Within r2SCAN+rVV10, Cs2AgCl3 (Pnma) is found to have a formation enthalpy of -1.79 eV/atom.

Ge3TeCl4 (C2) was studied in rev-vdW-DF2, where its formation enthalpy equals -0.62 eV/atom.

PaO2Cl (P21/c) was studied in r2SCAN, where its formation enthalpy equals -3.30 eV/atom.

Within r2SCAN+U+rVV10, Mn(HCO3)2 (P2_1/c) is found to have a formation enthalpy of -1.51 eV/atom.